V₄Co₄SiGe₃ (P4̄3m) (under 4 GPa) was studied in revM11, where its calculated energy gap equals 5.8 eV.
Hf2Pt2S2Te5Se (Cm) was studied in BEEF-vdW, where its mean density of states in a window of roughly ±0.4 eV centred on EF equals 0.280 states/eV per atom.